Ag₂BeF₄ [I4̄2m, No. 121] by HSEsol → computed smallest direct gap 3.180 eV, median of the optical transition energies 11.93 eV
At₂Cl₂Cs₂Sn [I4/mmm, No. 139] by hybrid DFT (HSE06) → computed smallest direct gap 2.120 eV, hole effective mass m_h* harmonically averaged over directions 0.342 mₑ